Within r2SCAN, Mn diffusion along the Σ5 (310)[001] symmetric tilt grain boundary in fcc Cu (remark: this method missed its lab check) is found to have a segregation energy relative to the most stable site in bulk Cu (negative = favourable) of -0.56 eV.